DFT results

| formula | space group | functional | volume [Å3/atom] |
|---|---|---|---|
| MoNiAl₂ | P4/mmm | optB88-vdW | 13.9 |
| Zn₄HgSTe₄ | R3m | r2SCAN | 28.0 |
| LiLuS2 | I41/amd | PET-OMat-S (machine-learned potential) | 19.5 |
| LaZrNbO₆ | P312 | r2SCAN+D3(BJ)-ATM | 14.3 |